Formula; Space group; Case; Method; Result
samarium nickel silicide SmNi2Si2; I4/mmm; (103) slab, spin polarisation off; PBEsol; WF 4.1 eV
HgZnSi2As4; I-42m; -; r2SCAN; net spin moment 0.0 μ_B/atom